Computed values

bare Pt(111) slab, surface Pt atom (bonded to 9 Pt, and to Zn of the adsorbate; level with the adsorbate-free surface's top heavy atom; one of 3 alike) beside the adsorbed product of the step ZnEt* → Zn* + Et* (earlier: ZnEt2 dissociates at its bond to Et), surface coverage 0.94 nm⁻² by r2SCAN ΔSCF on r2SCAN+rVV10 geometries (remark: its lab check passed, but had no case like this; the program warned about the relaxation's electronic state; the product may have lower forms) → core-level Pt 4f7/2 binding energy (from the Fermi level, calibrated to one measured line) 70.95 eV, core-level Pt 4f7/2 binding-energy shift (relative to the substrate's own line) -0.11 eV, initial-state part of the Pt 4f7/2 shift (relative to the substrate's own line) -0.36 eV, final-state (screening) part of the Pt 4f7/2 shift (relative to the substrate's own line) 0.25 eV